We ran LDA on the (110) face of VFeSb (vanadium iron antimonide) (F-43m) (film 6.1 angstroms in thickness) (remark: doubtful: it includes the strain energy of another functional's geometry) and found that its surface energy is 2.38 J/m2.

When the (10-10) surface of Sc2Pb (P63/mmc) (13.3 Å film) is calculated with LDA (remark: doubtful: it includes the strain energy of another functional's geometry), the surface energy is 1.33 J/m2.

We ran PBE on the (110) surface of Hf2MnCo (P4/mmm) (8.8 Å film) (remark: doubtful: it includes the strain energy of another functional's geometry) and found that its surface energy is 2.22 J/m2.

When the (11-20) face of ordered In0.5Al0.5P0.5Sb0.5 (R3m) (film 6.3 angstroms in thickness) is calculated with RPBE (remark: doubtful: it includes the strain energy of another functional's geometry), the surface energy is 0.29 J/m2.

When the (0001) surface of hexagonal La2O3 (P-3m1) (6.0 Å film) is calculated with WC (remark: doubtful: it includes the strain energy of another functional's geometry), the surface energy is 0.87 J/m2.

We ran MACE-MPA-0 (machine-learned potential) on the (010) face of Ge2Sb2Te5 (Cm) (film 6.0 angstroms in thickness) and found that its surface energy is 0.08 J/m2.

We ran MACE-MPA-0 (machine-learned potential) on the (001) face of cotunnite-type PbF2 (film 11.5 angstroms in thickness) and found that its surface energy is 0.19 J/m2.

We ran PBEsol on the (11-20) face of NbTaCN (R-3m) (film 4.7 angstroms in thickness) and found that its surface energy is 3.10 J/m2.